bare (110)-oriented molybdenum surface, surface Mo atom (bonded to 10 Mo, and to O of the adsorbate; level with the adsorbate-free surface's top heavy atom; one of 3 alike) beside intact adsorbed HCOOH, coverage 0.89 per nm² by PBEsol ΔSCF on r²SCAN+rVV10 geometries → Mo 3d5/2 core-level binding energy (CLBE, Fermi-level reference, aligned to one measured peak) 227.83 eV, Mo 3d5/2 chemical shift referenced to the substrate's own Mo 3d5/2 line -0.06 eV